Simulation summary

At the r²SCAN level, neutral Va_Si in CaZnSi2O6 clinopyroxene (at the Si-rich extreme) shows a formation energy of 11.38 eV.
According to r²SCAN+rVV10, neutral Va_Ag in Ag3CuIn4Te8 [P-4] (1a position, fractional coordinates 0, 0, 0, silver-rich environment) has a formation energy of 0.28 eV.
According to r²SCAN+rVV10, neutral Va_Mg in ordered MgTe0.25Se0.5S0.25 [P-4m2] (Wyckoff site 2g, x = 0, y = 0.5, z = 0.15, magnesium-rich environment) has a formation energy of 4.15 eV.
At the r²SCAN level, neutral Va_Rb in Rb3MgH5 [I4/mcm] (Wyckoff position 8h (0.18, 0.68, 0), in the Rb-rich limit) shows a formation energy of 2.84 eV.
At the r²SCAN level, neutral Va_Si in Ni3AuSi6 [R-3m] (6c site (0, 0, 0.21), under Si-rich conditions) shows a formation energy of 1.14 eV.
According to r²SCAN+rVV10, a neutral Sb vacancy in Al2SbAs [P-4m2] (Sb-rich) has a formation energy of 3.36 eV.
According to r²SCAN, neutral Va_C in Ta2AlC MAX phase [P63/mmc] (at the C-rich extreme) has a formation energy of 2.09 eV.
At the r²SCAN level, neutral Va_Pd in Ba8RhPd5 [I-4] (Wyckoff site 8g, x = 0.12, y = 0.25, z = 0.62, palladium-rich environment) shows a formation energy of 0.88 eV.
At the r²SCAN level, neutral Va_In in Ag2InBSe4 [I-4] (at the In-rich extreme) shows a formation energy of 3.31 eV.
At the r²SCAN level, neutral Va_Sn in Heusler ScNi2Sn [Fm-3m] (at the Sn-rich extreme) (remark: ends as Ni on Sn's site beside a vacancy of Ni) shows a formation energy of 1.69 eV.
At the r²SCAN+rVV10 level, neutral Va_In in AgMn2InTe4 [I-42m] (at the In-rich extreme) shows a formation energy of 3.45 eV.
At the r²SCAN+U level, neutral Va_La in La2Ni2O5 [C2/c] (at the La-rich extreme) shows a formation energy of 10.42 eV.
At the r²SCAN level, neutral Va_N in Ti5C4N [Immm] (at the N-rich extreme) shows a formation energy of 2.87 eV.
According to r²SCAN, neutral Va_Pr in Pr2Zn6Ge3 [P-62m] (at the Pr-rich extreme) has a formation energy of 3.38 eV.
According to r²SCAN, a neutral La vacancy in La2ZnRhO6 [P21/c] (La-rich) has a formation energy of 10.67 eV.
At the r²SCAN level, neutral Va_I in low-temperature argyrodite Li6PS5I (at the I-rich extreme) shows a formation energy of 2.70 eV.